r2SCAN+rVV10 run on Pbcn Hf0.5Zr0.5O2 (111) slab in vacuum (4 cation layers), indexed with a = 4.9 Å, b = 5.7 Å, c = 5.2 Å, alternating Hf/Zr layers, no adsorbates (remark: not checked against measurements; it may have no barrier to the lower form; only metastable) finished: surface stress component parallel to the 7.18 Å lattice vector (positive = tensile) = 1.82 N/m, surface stress τ transverse to the 7.18 Å unit-cell edge (τ > 0 tensile) = 1.65 N/m, magnitude of the shear component of the surface stress along the 7.18 Å axis = 0.58 N/m